First-principles data

With an independent-particle absorption spectrum (r2SCAN, shifted to HSE06's gap), we obtain for CsGeBr2Cl (space group Cm) (gap: HSE06, wavelength: 589, thickness: 500) a calculated energy of the absorption threshold above the fundamental gap of 0.05 eV, a refractive index at 589 nm of 2.48 and a Δn at 589 nm of 0.522.

Calculations on ZrTi2S6 (space group P-31m) with r2SCAN+rVV10 yield a mass density of 3.41 g/cm^3, a decomposition energy (negative if stable) of 18 meV per atom and an atomization energy per atom of 5.40 eV per atom.

Calculations on orthorhombic Tl2ZnBr4 (space group #72) with DD-r2SCANH with spin-orbit coupling yield an energy by which the lowest direct gap exceeds the band gap with the DD-r2SCANH functional of 0.05 eV.

Calculations on YPt4Be4 (space group P42/nmc) with r²SCAN yield an atomic volume of 13.7 Å3/atom.

With r2SCAN+rVV10, we obtain for monoclinic NbVP2S6 (space group #5) a mass density of 3.37 g/cm^3, a decomposition energy (negative if stable) of 116 meV per atom and an atomization energy per atom of 4.42 eV per atom.

Calculations on orthorhombic KBiFe2O5 (space group #36) with r2SCAN+rVV10 yield a maximum local magnetic moment of 3.48 Bohr magnetons, a magnetisation μ0M of 0.00 T and an energetic preference for ferromagnetism over the lowest-lying alternative ordering of -394 meV per magnetic atom.

Calculations on GdBeGa (space group P63/mmc) with r²SCAN yield a formation energy from the elements of -0.43 eV per atom.

With GGA-PBE, we obtain for cubic vacancy-ordered double perovskite rubidium hexaiodotellurate an atomic volume of 47.2 Å3/atom.